Calculated properties

Q: What does PBEsol give for the band of the O-H stretch of OH bonded to Si (one mode per cell) at the reacting site before the step Si-O-H* + HfCl4 → Si-O-HfCl3* + HCl (earlier: SiCl4 binds at O-H and loses Cl as HCl, then H2O replaces the grafted group's Cl with OH, releasing HCl (three times)) on α-cristobalite SiO₂(101) with a single-silanol density of 4.9 nm⁻² (1.6 nm² cell) (remark: such values missed their lab check in r2SCAN+rVV10)?
A: The ν̃_harm is 3757 1/cm.